We ran r2SCAN on a near-interface oxygen vacancy at SiO₂/4H-SiC(11̄00) (a-SiO₂ side, 3.2 Å from interface 2, site with 2 Si nearest neighbors) (remark: one site in one model; a metastable level in HSE06; not converged with the cell's size; the same calculation in HSE06 missed its lab check) and found that its thermodynamic charge-state transition energy (+2/+1) measured from the valence band top of 4H-SiC is 0.13 eV.